According to DFT-r2SCAN, MgLiCuGeSTe3 (#1) has a median energy of the optical transitions of 4.157 eV.
At the DFT-PBEsol level, Sb2SO6 (#68) shows a median energy of the optical transitions of 5.932 eV.
According to mBJ, InS (Pnnm) (+3.38% shear strain between [010] and [100]) has a median energy of the optical transitions of 5.090 eV.
According to DFT-PBEsol, Sn3PbO8 (Pm) (-1% biaxial strain in the (001) plane) has a median energy of the optical transitions of 7.115 eV, an energy relative to the unstrained cell of 1.599 meV/atom and a mean in-plane stress, positive in tension of -2.000 GPa.